Calculated properties

Fe5Ni in #65, at 7.5 GPa by EAM (force field) → cell volume per atom 11 Å³ per atom
CrBC in #187 by DFT (r2SCAN) → cell volume per atom 7 Å³ per atom